DFT results

Crystal	Symmetry	Case	Theory	Median free path ℓ of the phonons that carry heat [nm]	Median vg (heat carriers) [km s⁻¹]	Median relaxation time of heat-carrying phonons [ps]
Mg4ZnO5	C2/m	at 300 K	r2SCAN	53	5.0	11
TbNbO4	C2/c	at 300 K	r2SCAN	19	2.9	5.6
CrOSe	C2/m, monoclinic	600 K	r2SCAN	44	3.0	15
LuBiO₃	R3c, rhombohedral	300 K	r2SCAN	33	2.0	16
ScAsS₃	Pnma, orthorhombic	300 K	r2SCAN+rVV10	16	2.2	6.8
cubic perovskite cesium calcium fluoride	-	300 K	r2SCAN	4.4	2.9	1.1
Na₄Ag₂AsP	Amm2, orthorhombic	300 K	r2SCAN	11	2.1	5.1
Ba₃Cr₂S₆	R3̄c, rhombohedral	300 K	r2SCAN	24	2.4	9.5
α-Y2Si2O7	P-1	at 300 K	r2SCAN	8.5	2.7	2.9
RbLaSe4	P4/nbm	at 300 K	r2SCAN+rVV10	15	1.9	6.8
sulvanite-type copper tantalum sulfide	P4̄3m, cubic	300 K	r2SCAN	74	1.9	23
defect chalcopyrite CdIn2Te4	I-4	at 300 K	r2SCAN+rVV10	54	1.4	35
Nd3NbO7	Pnma	at 600 K	r2SCAN	4.4	2.5	1.9
Mg14CoVO16	P4/mmm	at 300 K	r2SCAN+U	180	5.9	32
Na₂PdP₂O₇	C2/c, monoclinic	300 K	r2SCAN	18	2.3	7.1
Ca₄TaN₄	P1̄, triclinic	600 K	r2SCAN	17	3.4	5.0